| Compound | Symmetry | Case | Method | Remark | Result |
|---|---|---|---|---|---|
| In₄Ga₂AlP₇ | #160 | under uniaxial strain of +1% in the [1-100] direction | DFT-r2SCAN | - | hole mass (harmonic mean over directions) 0.229 m_e; energy relative to the unstrained cell 0.747 meV/atom; uniaxial stress, positive in tension 1.067 GPa |
| BaSr₃O₃ | #44 | (001) biaxial strain, ε = +1% | BEEF-vdW | - | hole mass (harmonic mean over directions) 0.561 m_e |
| BaSbH | P1 | - | AM05 | doubtful | hole mass (harmonic mean over directions) 0.541 m_e |
| In3Sc2N5 | C2/m | +1% uniaxial strain along [001] | DFT (LDA) | - | hole mass (harmonic mean over directions) 0.449 m_e |
| CSe₂ | #136 | under an applied pressure of 3 GPa | GLLB-SC | doubtful | hole mass (harmonic mean over directions) 0.557 m_e |
| Pb₂SnTi₃O₉ | #123 | under an applied pressure of 6 GPa | DFT-PBEsol | - | hole mass (harmonic mean over directions) 0.407 m_e |
| CuAu-type InGaP₂ | - | (001) biaxial strain, ε = +2.4% | mBJ | - | hole mass (harmonic mean over directions) 0.337 m_e |
| C₂₀H₂₀S₂ | #2 | - | HSE06+D3 | doubtful | hole mass (harmonic mean over directions) 6.472 m_e |
| SiSe₂ | #72 | under uniaxial strain of -1.5% in the [100] direction | r²SCAN+D3(BJ) | doubtful: it relaxed to a cell whose proportions differ from the given one's by over 8% | hole mass (harmonic mean over directions) 1.288 m_e; energy relative to the unstrained cell 0.117 meV/atom; uniaxial stress, positive in tension -0.080 GPa |
| AgInSe₂ | #84 | - | vdW-DF2 | - | hole mass (harmonic mean over directions) 1.248 m_e |
| SbGa3Se4Te2 | Cm | -0.8% uniaxial strain along [100] | DFT-r2SCAN | doubtful | hole mass (harmonic mean over directions) 0.786 m_e |
| C₁₁H₈BrN₃O | #2 | under an applied pressure of 4 GPa | r²SCAN+rVV10 | - | hole mass (harmonic mean over directions) 1.757 m_e |
| Ga₄AlP₅ | #119 | - | DFT-PBEsol | - | hole mass (harmonic mean over directions) 0.235 m_e |
| H₅NCl₂ | #44 | - | HLE17 | doubtful | hole mass (harmonic mean over directions) 5.294 m_e |
| MgZrIrIn | #216 | - | r²SCAN+rVV10 | - | hole mass (harmonic mean over directions) 0.542 m_e |
| HfZrMo4O16 | C2 | -1% biaxial strain in the (001) plane | DFT-r2SCAN | - | hole mass (harmonic mean over directions) 2.007 m_e; median energy of the optical transitions 7.038 eV; energy relative to the unstrained cell 1.962 meV/atom; mean in-plane stress, positive in tension -2.181 GPa |
| InAl₄AsSb₄ | #82 | under an applied pressure of 1 GPa | DFT-r2SCAN | - | hole mass (harmonic mean over directions) 0.202 m_e; shear modulus (Hill average) 32.45 GPa; Young's modulus (Hill average) 82.68 GPa; elastic constant C11 97.67 GPa; elastic constant C12 39.04 GPa |
| C8H5FN2O6 | P-1 | - | rVV10 | doubtful | hole mass (harmonic mean over directions) 8.353 m_e |
| Cd₂ZnS₂Se | #44 | - | DFT (LDA) | - | hole mass (harmonic mean over directions) 0.222 m_e |
| BaCu₂TiS₄ | #23 | under an applied pressure of 3 GPa | DFT-PBEsol | - | hole mass (harmonic mean over directions) 0.269 m_e |
| MgCu₂SiSSe₃ | #8 | - | DFT-PBEsol | - | hole mass (harmonic mean over directions) 0.384 m_e; shear modulus (Hill average) 25.51 GPa; Young's modulus (Hill average) 68.41 GPa; Poisson's ratio (Hill average) 0.341; longitudinal speed of sound in a polycrystal 4.843 km/s |
| Sr₂Zr₃O₈ | #12 | under an applied pressure of 4 GPa | DFT (LDA) | - | hole mass (harmonic mean over directions) 2.019 m_e |
| PdTeO₃ | #11 | - | DFT (LDA) | - | hole mass (harmonic mean over directions) 1.491 m_e |
| Pb₂ScBiO₆ | #225 | fixed Ba₂ScBiO₆ cell | DFT-r2SCAN | doubtful | hole mass (harmonic mean over directions) 1.627 m_e |